DFT results

Formula; Symmetry; Case; Theory; Result
Cu3Pt; #221; +3% uniaxial strain along [110]; HSE; "average DOS within approximately ±0.2 eV of the Fermi level 0.283 states/eV per atom; average electron speed at the Fermi level 8.414 10⁵ m/s; energy relative to the unstrained structure 4.494 meV/atom; σ_uniaxial (tensile > 0) 3.526 GPa"
CdSiSr; #194; -; BEEF-vdW; average DOS within approximately ±0.2 eV of the Fermi level 0.165 states/eV per atom
Sc2SeTe; #187; +1.5% uniaxial strain along [0001]; SG4; "average DOS within approximately ±0.2 eV of the Fermi level 0.775 states/eV per atom; average electron speed at the Fermi level 3.067 10⁵ m/s; energy relative to the unstrained structure 1.377 meV/atom; σ_uniaxial (tensile > 0) 1.023 GPa"
TiRu2; Fd-3m; -; GGA-PBEsol; "average DOS within approximately ±0.2 eV of the Fermi level 1.212 states/eV per atom; Voigt–Reuss–Hill shear modulus 72.99 GPa; Young's modulus (Voigt–Reuss–Hill average) 199.4 GPa; stiffness matrix element C11 315.1 GPa; stiffness matrix element C12 213.8 GPa; stiffness matrix element C44 93.22 GPa"